Simulation summary

Calculations on tetragonal RuYSi (space group P4/nmm, no. 129) with r2SCAN meta-GGA yield a bulk modulus of 111 GPa.
With r2SCAN meta-GGA, we obtain for Ba8Zn9Al2Si35 (space group R3) a density of 3.91 g/cm³, a cohesive energy of 3.94 eV/atom and a states at Fermi level of 0.271 per eV per atom.
With r2SCAN meta-GGA, we obtain for La2Pt2SiAs (space group Imm2) a density of 9.48 g/cm³, an energy above competing phases of 56 meV/atom, a cohesive energy of 5.84 eV/atom and a states at Fermi level of 0.43 per eV per atom.
Calculations on cubic Ce3CmO8 (space group Pm-3m, no. 221) with r2SCAN meta-GGA yield a largest atomic moment of 5.81 μB, a magnetisation of 0.00 T and a lead of parallel spins over the best other order of -7 meV per magnetic atom.
Calculations on the (001) surface of HfPt5Sn (space group P4/mmm) with DFT-LDA yield a surface energy of 1.6 J/m².
With an estimate of Ce³⁺'s light (r2SCAN+U ΔSCF and a learned potential's force constants, scaled to measurement), we obtain for gamma-YDS (space group P21/c, no. 14) an estimated energy of Ce³⁺'s 5d-4f emission of 3.34 eV.
Calculations on orthorhombic SnGeS4 (space group Pban, no. 50) with r2SCAN+rVV10 yield a bulk modulus of 31 GPa.
With r2SCAN meta-GGA, we obtain for orthorhombic AlCuLi (space group Imma, no. 74) a density of 3.64 g/cm³, an energy above competing phases of 61 meV/atom, a cohesive energy of 3.20 eV/atom and a states at Fermi level of 0.29 per eV per atom.
With r2SCAN meta-GGA, we obtain for rhombohedral Be10MgC4N2 (space group R-3m, no. 166) a bulk modulus of 201 GPa.
Calculations on SnNb2O6 (space group P3) with r2SCAN meta-GGA yield a formation energy of -2.5 eV per atom.
With DFT (PBEsol), we obtain for monoclinic Ta5C3N3 (space group C2/m, no. 12) a volume of 11 Å³ per atom.
With r2SCAN meta-GGA, we obtain for the (11-20) surface of CaCoSc2SbI4 (space group R3m) (no spin) a surface energy of 0.5 J/m².
With r2SCAN meta-GGA, we obtain for a (10-11) slab of rhombohedral PdGe23N32 (space group R-3m, no. 166) a surface energy of 1.9 J/m².
With r2SCAN meta-GGA, we obtain for hexagonal Ca2BaH6 (space group P-62m, no. 189) a net magnetic moment of 0.0 μB per atom.
Calculations on Ga5AlSb5As (space group P3m1) with r2SCAN+rVV10 yield a formation energy of -0.2 eV per atom.
Calculations on tetragonal TiHg2Te4 (space group I-4, no. 82) with r2SCAN+rVV10 yield a bulk modulus of 28 GPa.
Calculations on wurtzite-stannite MgCu2SiSe4 with r2SCAN meta-GGA yield a density of 4.68 g/cm³, an energy above competing phases of 14 meV/atom and a cohesive energy of 3.68 eV/atom. As measured, it has a density of 4.676 g/cm³ (orthorhombic, single crystal, calculated from X-ray cell).
With r2SCAN meta-GGA, we obtain for trigonal Pt6La4O19 (space group P-3m1, no. 164) (remark: the crystal is unstable) an energy to give off O2 of -0.94 eV per molecule.
With r2SCAN meta-GGA, we obtain for monoclinic BaZn2As2O8 (space group C2/c, no. 15) a shear modulus of 19 GPa and a Young's modulus of 50 GPa.
With r2SCAN meta-GGA, we obtain for orthorhombic VAuO3 (space group Cmcm, no. 63) a density of 6.05 g/cm³, an energy above competing phases of 29 meV/atom and a cohesive energy of 5.05 eV/atom.
With r2SCAN meta-GGA, we obtain for monoclinic Al6ZnOs4Si (space group P2, no. 3) a theoretical band gap of 0.6 eV.
With r2SCAN+U+rVV10, we obtain for tenorite (copper(II) oxide) a density of 6.46 g/cm³ and an energy above competing phases of -142 meV/atom. In the lab, it shows a density of 6.45 g/cm³ (tenorite).
Calculations on a (131) slab of orthorhombic Zr3Mg2CaN6 (space group Fddd, no. 70) with r2SCAN meta-GGA yield a surface energy of 1.4 J/m².
Calculations on monoclinic Os3Ce2Li (space group C2/m, no. 12) with r2SCAN meta-GGA yield a volume of 18 Å³ per atom.